Computed values

| crystal | symmetry | case | method | result |
|---|---|---|---|---|
| EuZnSn | Pnma | - | r2SCAN | shear modulus 35.4 GPa; Young's modulus 86 GPa |
| cristobalite-like BPO4 | - | - | HSE06 | calculated least direct gap 9.91 eV |
| CaPtBe | P6_3/mmc | no spin | r2SCAN | volume 18.8 Å³/atom |
| Ba2Ag2W3O12 | P1 | - | r2SCAN | volume 18.0 Å³/atom |